Computed values

PtSi/Ge(001) Schottky contact
functional: r2SCAN with HSE06 band edges
electron injection barrier: 0.627 eV
hole injection barrier: 0.0255 eV

Nb5Si3/Si(001) Schottky contact
functional: r2SCAN with HSE06 band edges
electron injection barrier: 0.421 eV
hole injection barrier: 0.698 eV

GaN channel with an a-Ta0.7Sc0.3O1.6N0.4 dielectric
functional: r2SCAN with hybrid band edges
remark: a learned potential made the glass; this method failed a lab check: barrier for electrons
conduction-edge offset (Ta0.7Sc0.3O1.6N0.4 relative to GaN): 1.18 eV

fcc Ag(100) contact to zircon-type HfSiO4(110)
functional: r2SCAN+rVV10 with HSE06 band edges
remark: this method failed a lab check: a barrier's change between two metals on one substrate
electron injection barrier: 2.07 eV
hole injection barrier: 5.22 eV

fcc Ag(100) contact to orthorhombic PbZrO3(001)
functional: r2SCAN+rVV10 with HSE06 band edges
remark: this method failed a lab check: a barrier's change between two metals on one substrate
electron injection barrier: 0.973 eV
hole injection barrier: 2.56 eV

I4/mcm W2B(101) on Ibam Ba2ZnSb2(110)
functional: r2SCAN+rVV10 with HSE06 band edges
remark: this method failed a lab check: a barrier's change between two metals on one substrate
electron injection barrier: 0.335 eV
hole injection barrier: 0.280 eV

bcc Ta(111) contact to cubic Cs2SnCl6(111), fit 3
functional: r2SCAN+rVV10 with HSE06 band edges
remark: this method failed a lab check: a barrier's change between two metals on one substrate
electron injection barrier: -0.0768 eV
hole injection barrier: 4.00 eV

hexagonal Ti2AlC(0001) contact to cubic Cs2PtCl6(100), fit 2
functional: r2SCAN+rVV10 with HSE06 band edges
remark: this method failed a lab check: a barrier's change between two metals on one substrate
electron injection barrier: 1.45 eV
hole injection barrier: 1.70 eV

CoSi2/AlP(110) Schottky contact
functional: r2SCAN with HSE06 band edges
remark: this method failed a lab check: a barrier's change between two contacts on one III–V crystal; this method failed a lab check: a barrier's change between two nitrides or other such compounds on Si or Ge
electron injection barrier: 0.833 eV
hole injection barrier: 1.42 eV

P63/mmc Dy(10-11) on P63/mmc Zr2N2S(10-10), fit 2
functional: r2SCAN+rVV10 with HSE06 band edges
remark: this method failed a lab check: a barrier's change between two metals on one substrate; 4f levels left out
electron injection barrier: 0.0559 eV
hole injection barrier: 1.38 eV

δ-Ni2Si(100) contact to tetragonal AlGaAs2(001) [zincblende (100)]
functional: r2SCAN+rVV10 with HSE06 band edges
remark: this method failed a lab check: a barrier's change between two metals on one substrate
electron injection barrier: 1.15 eV
hole injection barrier: 0.595 eV

amorphous Sr0.8Lu0.2O1.1 on GaN
functional: r2SCAN with hybrid band edges
remark: a learned potential made the glass; this method failed a lab check: barrier for electrons
conduction-edge offset (Sr0.8Lu0.2O1.1 relative to GaN): 1.19 eV

fcc Au(100) contact to loellingite FeAs2(101), fit 2
functional: r2SCAN+rVV10 with HSE06 band edges
remark: this method failed a lab check: a barrier's change between two metals on one substrate
electron injection barrier: 0.868 eV
hole injection barrier: 0.456 eV

fcc Au(100) contact to cubic BaO(100)
functional: r2SCAN+rVV10 with HSE06 band edges
remark: this method failed a lab check: a barrier's change between two metals on one substrate
electron injection barrier: 2.19 eV
hole injection barrier: 1.04 eV

Pd(001) on fluorite-type BaF2(111)
functional: r2SCAN+rVV10 with HSE06 band edges
electron injection barrier: 4.07 eV

tetragonal TaO2(100) contact to rhombohedral AlF3(01-12)
functional: r2SCAN+rVV10 with HSE06 band edges
remark: this method failed a lab check: a barrier's change between two metals on one substrate
electron injection barrier: 3.99 eV
hole injection barrier: 6.76 eV